- Bi3O4F (space group I23): GGA-PBEsol shear elastic modulus 29 GPa, E 71 GPa
- Ba4Ni4CrO28P7 (space group P1): r2SCAN+U shear elastic modulus 34 GPa, E 86 GPa
- defect pyrochlore TaCsTeO6 (110) (space group Imma): r²SCAN surface energy γ 1.23 J m-2
- Al2Ni3Si3 (101) (space group P4/nmm), nonmagnetic calculation: r²SCAN surface energy γ 1.59 J m-2
- Zr2NiTe4 (space group P-3m1): r²SCAN enthalpy of formation -0.87 eV atom⁻¹
- Ta2Ga2N (space group P63/mmc): r²SCAN shear elastic modulus 86 GPa, E 223 GPa
- HgF2·H2O (space group P4/nmm): r2SCAN+rVV10 enthalpy of formation -1.33 eV atom⁻¹
- Ba2Ti13O22 (space group Cc): r2SCAN+U D_calc 4.85 g/cc, energy above the lowest-energy combination of other phases -27 meV per atom
- SrSi4O9 (010) (space group Pbcm): r²SCAN ionisation energy 5.71 eV
- ThLaB4C2 (011) (space group Pbam): r²SCAN surface energy γ 1.42 J m-2
- Ba2Y3Ge4 (space group Pnma), (101) surface: r²SCAN surface energy γ 0.75 J m-2
- TaSr2N3 (010) (space group C2/c): r²SCAN (remark: on (010), nearest to N and Sr) r2SCAN H2* dissociation barrier 0.08 eV, E_TS(H2 dissociation, r²SCAN) -0.06 eV
- Pt4BaGe12 (space group Im-3), nonmagnetic calculation: r²SCAN D_calc 8.97 g/cc, atomisation energy per atom 4.56 eV atom⁻¹, density of states at the Fermi level 0.508 per eV per atom
- K3NaLa4O8 (space group R3m): r²SCAN enthalpy of formation -2.86 eV atom⁻¹
- LaNi2Rh3 (space group P6/mmm), (30-31) surface, no spin: r²SCAN WF 3.99 eV
- Sc2BaSe4 (space group Cmcm): r²SCAN D_calc 4.96 g/cc, energy above the lowest-energy combination of other phases 39 meV per atom, atomisation energy per atom 4.97 eV atom⁻¹
- kesterite-type ZnCu2SiTe4 (101): r²SCAN surface energy γ 0.39 J m-2
- Mn16Ca7SiAs16 (11-1) (space group Cm): r²SCAN surface energy γ 0.59 J m-2
- Bi2Pd5 (space group C2/m): r²SCAN bulk modulus B_0 125 GPa
- Mn3Na2O7 (space group P-1): r2SCAN+U mean surface energy of the equilibrium morphology 0.92 J m-2, proportion of the equilibrium particle surface occupied by the dominant facet type 32 %, flatness of the equilibrium crystal shape 1.78, elongation of the equilibrium crystal habit 1.06, Wadell sphericity of the Wulff polyhedron 0.86, formation energy ΔE_f for a 5 nm crystallite -1.861 eV atom⁻¹
- Sm2CsAsS2 (space group P-3m1): r2SCAN+rVV10 enthalpy of formation -2.03 eV atom⁻¹
- Ba2Pt (space group P42/mnm): r²SCAN D_calc 5.96 g/cc, energy above the lowest-energy combination of other phases -35 meV per atom, atomisation energy per atom 3.97 eV atom⁻¹, density of states at the Fermi level 0.35 per eV per atom
- Be2Te3O8 (space group C2/c): r²SCAN calculated E_g 3.77 eV
- Hf3C2Te (space group P63/mmc): r²SCAN calculated E_g 0.00 eV